Calculated properties

crystal, system, theory, remark, result
"Cl-adsorbed Si(111) (θ = 15.6 Cl/nm², clean starting surface: 2×2 with adatoms and rest atoms)", "reaction 1/2 Cl2(g) → Cl(surface), 1.53 nm² slab cell", rev-vdW-DF2//r2SCAN+rVV10, "r2SCAN+rVV10 missed its lab check on metals; a rebuilt layer, which a real surface needn't reach", mean energy change of the reaction on going from zero to this coverage -1.89 eV; mean energy of reaction for raising the coverage from 11.7 per nm² to this value -0.99 eV
AlN(10-10) + 8.6 Cl/nm² (adsorbed on the bare surface), "reaction HCl(g) → Cl(surface) + 1/2 H2(g), 0.93 nm² slab cell", HSE06//r2SCAN+rVV10, "not checked against measurements; a rebuilt layer, which a real surface needn't reach", mean energy change of the reaction on going from zero to this coverage -0.72 eV
clean CoSi2(111) (Si-Co-Si trilayer at the surface) after uptake of 8.2 S/nm², "reaction H2S(g) → S(surface) + H2(g), 1.10 nm² slab cell", r2SCAN+rVV10, "not checked against measurements; a rebuilt layer, which a real surface needn't reach", mean energy change of the reaction on going from zero to this coverage -1.31 eV
"germanium (111) surface, fully chlorine-terminated with one Cl per top Ge atom, after adsorbing 1.6 Cl per nm²", "reaction HCl(g) → Cl(surface) + 1/2 H2(g), 1.25 nm² slab cell", RPBE//r2SCAN+rVV10, "r2SCAN+rVV10 missed its lab check on metals; a rebuilt layer, which a real surface needn't reach", mean energy change of the reaction on going from zero to this coverage 0.75 eV
initially unpassivated molybdenum (100) surface with hydrogen adsorbed to an areal density of 2.5 atoms/nm², "reaction 1/2 H2(g) → H(surface), 0.79 nm² slab cell", RPBE//r2SCAN+rVV10, r2SCAN+rVV10 missed its lab check; r2SCAN+rVV10's magnetism here may be an artefact, mean energy change of the reaction on going from zero to this coverage -0.64 eV; mean energy of reaction for raising the coverage from 1.3 per nm² to this value -0.66 eV
"initially bare diamond(100), with symmetric dimers (2×1), after adsorbing 19.8 Cl per nm²", "reaction HCl(g) → Cl(surface) + 1/2 H2(g), 1.01 nm² cell", RPBE//r2SCAN+rVV10, "r2SCAN+rVV10 missed its lab check on metals; a rebuilt layer, which a real surface needn't reach; r2SCAN+rVV10's magnetism here may be an artefact", mean energy change of the reaction on going from zero to this coverage 0.67 eV
"GaN(0001), with NH2 on three in four of the top Ga atoms and NH3 on the rest, after replacing 8.6 NH2 per nm² by Cl", "reaction NH2(surface) + 1/2 Cl2(g) → Cl(surface) + 1/2 N2(g) + H2(g), 1.05 nm² cell", RPBE//r2SCAN+rVV10, not checked against measurements; the polar slab has an unscreened field, mean energy change of the reaction on going from zero to this coverage -0.86 eV
"rearranged form of bare β-Ga2O3(010), after replacing 7.3 O per nm² by 2 F each", "reaction O(surface) + 2 HF(g) → 2 F(surface) + H2O(g), 1.37 nm² cell", rev-vdW-DF2//r2SCAN+rVV10, "not checked against measurements; a rebuilt layer, which a real surface needn't reach", mean energy of reaction for raising the coverage from 5.1 per nm² to this value -1.29 eV
In0.5Ga0.5As(110) + 16.5 Cl/nm² (adsorbed on the bare surface), "reaction 1/2 Cl2(g) → Cl(surface), 1.46 nm² slab cell", RPBE//r2SCAN+rVV10, "r2SCAN+rVV10 missed its lab check on metals; a rebuilt layer, which a real surface needn't reach; the alloy is an ordered stand-in", mean energy change of the reaction on going from zero to this coverage -1.12 eV; mean energy of reaction for raising the coverage from 12.3 per nm² to this value -0.60 eV
"initially bare rutile GeO2(110), after replacing 3.7 O per nm² by 2 F each", "reaction O(surface) + F2(g) → 2 F(surface) + 1/2 O2(g), 1.07 nm² cell", RPBE//r2SCAN+rVV10, not checked against measurements; sensitive to the slab's thickness, mean energy change of the reaction on going from zero to this coverage -3.80 eV
initially unpassivated gold (100) surface with fluorine adsorbed to an areal density of 11.9 atoms/nm², "reaction 1/2 F2(g) → F(surface), 1.34 nm² slab cell", RPBE//r2SCAN+rVV10, "r2SCAN+rVV10 missed its lab check; a rebuilt layer, which a real surface needn't reach", mean energy change of the reaction on going from zero to this coverage -1.41 eV; mean energy of reaction for raising the coverage from 8.9 per nm² to this value -1.13 eV
initially unpassivated ruthenium (10-10) surface with nitrogen adsorbed to an areal density of 8.7 atoms/nm², "reaction 1/2 N2(g) → N(surface), 0.92 nm² slab cell", rev-vdW-DF2//r2SCAN+rVV10, r2SCAN+rVV10 missed its lab check; r2SCAN+rVV10's magnetism here may be an artefact, mean energy change of the reaction on going from zero to this coverage -0.62 eV; mean energy of reaction for raising the coverage from 6.5 per nm² to this value -0.45 eV
"rearranged form of amorphous Si3N4 with F and NH, after replacing 2.6 N per nm² by 3 F each", "reaction N(surface) + 3 HF(g) → 3 F(surface) + NH3(g), 1.16 nm² cell", RPBE//r2SCAN+rVV10, "not checked against measurements; a rebuilt layer, which a real surface needn't reach; its edge-sharing tetrahedra may be unusually reactive; one patch of a glass that a learned potential made", mean energy of reaction for raising the coverage from 1.7 per nm² to this value -2.14 eV
"initially bare W(100), after adsorbing 2.5 F per nm²", "reaction 1/2 F2(g) → F(surface), 0.80 nm² cell", rev-vdW-DF2//r2SCAN+rVV10, r2SCAN+rVV10 missed its lab check; r2SCAN+rVV10's magnetism here may be an artefact, mean energy change of the reaction on going from zero to this coverage -4.49 eV; mean energy of reaction for raising the coverage from 1.2 per nm² to this value -4.55 eV
initially unpassivated rhodium (111) surface with iodine adsorbed to an areal density of 8.0 atoms/nm², "reaction HI(g) → I(surface) + 1/2 H2(g), 0.75 nm² slab cell", RPBE//r2SCAN+rVV10, r2SCAN+rVV10 missed its lab check; r2SCAN+rVV10's magnetism here may be an artefact, mean energy change of the reaction on going from zero to this coverage -0.69 eV
initially unpassivated palladium (111) surface with oxygen adsorbed to an areal density of 11.4 atoms/nm², "reaction O(g) → O(surface), 0.79 nm² slab cell", rev-vdW-DF2//r2SCAN+rVV10, "r2SCAN+rVV10 missed its lab check; a rebuilt layer, which a real surface needn't reach; its electronic state is in doubt; r2SCAN+rVV10's magnetism here may be an artefact", mean energy change of the reaction on going from zero to this coverage -3.99 eV
"initially bare Ag(111), after adsorbing 6.9 F per nm²", "reaction 1/2 F2(g) → F(surface), 0.86 nm² cell", rev-vdW-DF2//r2SCAN+rVV10, r2SCAN+rVV10 missed its lab check, mean energy change of the reaction on going from zero to this coverage -2.39 eV; mean energy of reaction for raising the coverage from 4.6 per nm² to this value -2.14 eV
"hydroxylated α-Al2O3(1-102), with 4.1 terminal OH and 4.1 bridging OH per nm², after replacing 8.2 OH per nm² by Cl", "reaction OH(surface) + HCl(g) → Cl(surface) + H2O(g), 1.22 nm² slab cell", RPBE//r2SCAN+rVV10, "not checked against measurements; a rebuilt layer, which a real surface needn't reach; the starting surface has a lower form", mean energy change of the reaction on going from zero to this coverage 0.18 eV; mean energy of reaction for raising the coverage from 5.8 per nm² to this value 0.53 eV
initially unpassivated niobium (110) surface with sulfur adsorbed to an areal density of 19.6 atoms/nm², "reaction H2S(g) → S(surface) + H2(g), 0.92 nm² slab cell", r2SCAN+rVV10, "this method missed its lab check; a rebuilt layer, which a real surface needn't reach", mean energy change of the reaction on going from zero to this coverage -2.51 eV
"F-modified monoclinic HfO2(001) carrying 7.6 bridging F per nm², after each of 1.9 O per nm² was replaced by 2 F", "reaction O(surface) + 2 HF(g) → 2 F(surface) + H2O(g), 1.05 nm² slab cell", HSE06//r2SCAN+rVV10, "not checked against measurements; a rebuilt layer, which a real surface needn't reach; the starting surface has a lower form", mean energy change of the reaction on going from zero to this coverage -1.68 eV; mean energy of reaction for raising the coverage from 0.9 per nm² to this value -1.61 eV
initially bare 4H-SiC(11-20) after adsorption of 3.7 F per nm², "reaction HF(g) → F(surface) + 1/2 H2(g), 1.07 nm² slab cell", HSE06//r2SCAN+rVV10, r2SCAN+rVV10 missed its lab check on metals, mean energy change of the reaction on going from zero to this coverage -1.60 eV
"initially bare rutile TiO2(110), after replacing 0.9 O per nm² by S", "reaction O(surface) + H2S(g) → S(surface) + H2O(g), 1.15 nm² cell", rev-vdW-DF2//r2SCAN+rVV10, not checked against measurements; sensitive to the slab's thickness, mean energy change of the reaction on going from zero to this coverage 0.67 eV
"1L MoS2, adsorbed chlorine at an areal density of 8.6 atoms/nm²", "reaction 1/2 Cl2(g) → Cl(surface), 1.40 nm² slab cell", RPBE//r2SCAN+rVV10, "not checked against measurements; a rebuilt layer, which a real surface needn't reach", mean energy change of the reaction on going from zero to this coverage 0.33 eV; mean energy of reaction for raising the coverage from 2.9 per nm² to this value 0.12 eV
ZrN(100) + 14.3 S/nm² (adsorbed on the bare surface), "reaction 1/2 S2(g) → S(surface), 0.84 nm² slab cell", rev-vdW-DF2//r2SCAN+rVV10, "not checked against measurements; a rebuilt layer, which a real surface needn't reach; its electronic state is in doubt; the slab may be too thin", mean energy change of the reaction on going from zero to this coverage -1.50 eV; mean energy of reaction for raising the coverage from 9.5 per nm² to this value -0.38 eV
TiN(100) + 11.2 I/nm² (adsorbed on the bare surface), "reaction I(g) → I(surface), 0.71 nm² slab cell", rev-vdW-DF2//r2SCAN+rVV10, "not checked against measurements; a rebuilt layer, which a real surface needn't reach", mean energy change of the reaction on going from zero to this coverage -1.96 eV
"rearranged form of bare C54-TiSi2(001), after adsorbing 0.6 F per nm²", "reaction 1/2 F2(g) → F(surface), 1.57 nm² cell", RPBE//r2SCAN+rVV10, "not checked against measurements; a rebuilt layer, which a real surface needn't reach", mean energy change of the reaction on going from zero to this coverage -3.94 eV
initially unpassivated iridium (100) surface with iodine adsorbed to an areal density of 10.2 atoms/nm², "reaction 1/2 I2(g) → I(surface), 1.18 nm² slab cell", RPBE//r2SCAN+rVV10, "r2SCAN+rVV10 missed its lab check; a rebuilt layer, which a real surface needn't reach", mean energy change of the reaction on going from zero to this coverage -0.76 eV; mean energy of reaction for raising the coverage from 6.8 per nm² to this value 0.09 eV
initially unpassivated cobalt (0001) surface with chlorine adsorbed to an areal density of 19.0 atoms/nm², "reaction HCl(g) → Cl(surface) + 1/2 H2(g), 0.63 nm² slab cell", RPBE//r2SCAN+rVV10, "r2SCAN+rVV10 missed its lab check; a lower structure may exist; a rebuilt layer, which a real surface needn't reach; its electronic state is in doubt", mean energy change of the reaction on going from zero to this coverage -0.07 eV
"initially bare monoclinic ZrO2(-111), after adsorbing 10.5 HBr per nm²", "reaction HBr(g) → HBr(surface, split or whole), 1.33 nm² cell", rev-vdW-DF2//r2SCAN+rVV10, "not checked against measurements; a rebuilt layer, which a real surface needn't reach", mean energy of reaction for raising the coverage from 6.8 per nm² to this value -0.11 eV
"initially bare GaAs(110), after adsorbing 4.4 HCl per nm²", "reaction HCl(g) → HCl(surface, split or whole), 1.35 nm² cell", HSE06//r2SCAN+rVV10, r2SCAN+rVV10 missed its lab check on metals, mean energy change of the reaction on going from zero to this coverage -1.22 eV; mean energy of reaction for raising the coverage from 2.2 per nm² to this value -1.29 eV
initially unpassivated cubic TaN(100) with oxygen adsorbed to an areal density of 5.2 atoms/nm², "reaction 1/2 O2(g) → O(surface), 0.77 nm² slab cell", r2SCAN+rVV10, "not checked against measurements; a rebuilt layer, which a real surface needn't reach; the starting surface has a lower form", mean energy change of the reaction on going from zero to this coverage -4.38 eV; mean energy of reaction for raising the coverage from 2.6 per nm² to this value -4.72 eV
"initially bare InP(110), after adsorbing 4.1 N per nm²", "reaction 1/2 N2(g) → N(surface), 1.47 nm² cell", RPBE//r2SCAN+rVV10, "r2SCAN+rVV10 missed its lab check on metals; a rebuilt layer, which a real surface needn't reach", mean energy change of the reaction on going from zero to this coverage 0.52 eV; mean energy of reaction for raising the coverage from 2.7 per nm² to this value 0.62 eV